Simulation summary

[r²SCAN] amorphous In-Ga-Zn oxide (In:Ga:Zn = 2:1:2), Zn atom (bonded to 6 O; 3.99 Å from the defect) at interstitial H (charge -1; as H on metal; nearest metals In at 1.8 Å, Zn at 1.8 Å, In at 3.0 Å, Zn at 3.1 Å and Zn at 3.2 Å) (remark: not checked against measurements; a learned potential made the glass; usually not the lowest form at this charge; without the cell's charged background, about 0.2 eV higher per unit of positive charge; with the core hole its sign may differ): initial-state Zn 1s binding-energy shift (relative to its element's mean in the defect-free film) = -0.25 eV, initial-state Zn 1s binding-energy shift (relative to the same atom without the defect) = 0.04 eV
[ωB97M-V//ωB97X-D3(BJ)] gas-phase ion-pair formation e⁻ + WF5(OiPr) → WF5⁻ + OiPr⁺ (rearranged) + e⁻ (remark: not checked against measurements): thermochemical threshold energy at 0 K = 7.08 eV
[RPBE + transition-state theory with a kT/h prefactor] regular silicon-silicon bond near the interface of Si4O5N2 on Si(001), 0.1 Å into the amorphous Si4O5N2 from interface 2, total charge 0, reaction: Si-Si + HF → Si-F + H-Si (remark: one path at one site in one model; the reactants have a lower arrangement; not checked against measurements): log10 of the zero-point-corrected forward rate per second (at 125 °C) = -2.0, log10 of the zero-point-corrected forward rate per second (at 400 °C) = 4.3
[PBEsol ΔSCF on r²SCAN+rVV10 geometries] bare RuAl (110) substrate, surface Ru atom (bonded to 6 Al and 4 Ru, and to C and Al of the adsorbate; 0.2 Å above the adsorbate-free surface's top heavy atom) beside reacted AlHMe2 (split into C2H6Al (on Ru) and H (on Ru)), surface concentration Γ = 1.00 nm⁻² (remark: its lab check passed, but had no case like this; other products may be lower): core-level Ru 3d5/2 binding-energy shift (relative to the substrate's own line) = 0.24 eV
[rev-vdW-DF2//r²SCAN+rVV10] S-substituted wurtzite ZnO(10-10) (3.0 O per nm² replaced, starting from the bare surface), reaction O(surface) + 1/2 S2(g) → S(surface) + 1/2 O2(g), lateral cell area of 1.34 nm² (remark: not checked against measurements): mean reaction energy (from zero up to this coverage) = 0.52 eV
[HSE06-D3(BJ)//r²SCAN+rVV10] methylated amorphous SiO2 (a model of SiOCH), with 2.8 Si-CH3 and 1.4 OH per nm², reaction O-H* + Ru(EtCp)2 → O-Ru(EtCp)* + EtCpH (Ru(EtCp)2 = bis(ethylcyclopentadienyl)ruthenium) at a full inhibitor layer of benzoic acid (bound by PhCOOH + OH* → C7H5O2* + H2O; 0.7 per nm²), 1.45 nm² cell (remark: not checked against measurements; one patch of a glass that a learned potential made; the separated products may be too high; the slab may have a lower form): reaction energy (from the separated reactants to the separated products) = 2.39 eV
[harmonic transition-state theory on r²SCAN+rVV10//rev-vdW-DF2] the reaction cyclo[C(CHCH2)CHCH(O)CHCHCH]* + O* → cyclo[C(CCH2)CHCH(O)CHCHCH]* + OH* on Mo(111) (remark: the same calculation in rev-vdW-DF2 missed its lab check on barriers): log10 of the forward rate constant in s⁻¹ (200 °C, per site at unit coverages) = 2.2, log10 of the forward rate constant in s⁻¹ (300 °C, per site at unit coverages) = 4.1, log10 of the forward rate constant in s⁻¹ (400 °C, per site at unit coverages) = 5.4, log10 of the backward rate constant in s⁻¹ (300 °C, per site at unit coverages) = 10.7
[r²SCAN] tetragonal (P42/nmc) Hf0.5Zr0.5O2 with Be on 6.25% of the cation sites and compensating vacancies on 3.12% of the O sites, stress-free, one quasi-random Hf15Zr15Be2O62 cell (remark: the same calculation in r2SCAN+rVV10 missed its lab check; the tetragonal cell has distorted in this method): energy relative to the polar Pca21 phase = -13.7 meV per formula unit
[CCSD(T)//PBE0-D3(BJ)] gas-phase reaction Ir(MeCp)(cod) → Ir(MeCp) + cod, cod: 1,5-cyclooctadiene (remark: not checked against measurements): bond dissociation enthalpy at 298 K = 509.3 kJ/mol
[HSE06 on r²SCAN geometries] a-InGaZnO4 obtained at a quenching rate of 270 K ps⁻¹, Zn atom (bonded to 4 O; 3.94 Å from the defect) at an O vacancy (charge 0; the missing O was bonded to 2 In and 1 Zn; nearest metals Zn at 1.7 Å, In at 1.9 Å, In at 2.4 Å, Zn at 2.9 Å and Zn at 3.1 Å) (remark: such values missed their lab check; a learned potential made the glass): quadrupole coupling C_Q of ⁶⁷Zn = -15.0 MHz
[RPBE on rescaled PBEsol geometries] cubic nickel monoaluminide (No. 221), (4 4 -1)-oriented surface, unreconstructed vicinal with (110) terraces, minimum-energy edge termination in PBEsol with chemical potentials halfway between their limits, least coordinated site 7-coordinate Al, 0.5 extra Al per repeat compared with bulk and terraces (remark: not checked against measurements): work function = 4.49 eV
[r²SCAN] Ga2O3 with an amorphous structure, O atom (bonded to 3 Ga; 3.89 Å from the defect) at an O vacancy (charge 0; the missing O was bonded to 2 Ga; nearest metals Ga at 1.3 Å, Ga at 1.6 Å, Ga at 3.0 Å, Ga at 3.5 Å and Ga at 3.7 Å) (remark: such values missed their lab check; a learned potential made the glass; includes a lasting rearrangement of the glass): quadrupole coupling C_Q of ¹⁷O = 5.14 MHz, field-gradient asymmetry η = 0.78